Simulation summary

RPBE predicts that potassium nitride (K<sub>3</sub>N) in #194 has a calculated E<sub>g</sub> of 0.00 eV.